{"compound": "fluorinated monoclinic HfO2(001) with 7.6 bridging F per nm², then modified by replacing O with 2 F at 0.9 per nm²", "system": "recoil ejection of HfF from the surface, kick along the outward normal to the group HfF as a whole with ligands that it shared with its neighbours, which has 5 Hf-O, 1 Hf-F and 1 F-Hf bonds to the surface and whose Hf lies 2.23 Å below the highest atom, 1.06 nm² cell at 0 K, one trajectory after a recoil of 27.05 eV, the departing fragment being the kicked atoms with any ligands that hung on them, less any that have broken away", "method": "r2SCAN molecular dynamics", "magnetic moment within the departing fragment's atomic spheres at 217.55 fs [μB]": 0.00, "magnetic moment within the departing fragment's atomic spheres at 243.5 fs [μB]": 0.00, "magnetic moment within the departing fragment's atomic spheres at 268.82 fs [μB]": 0.00}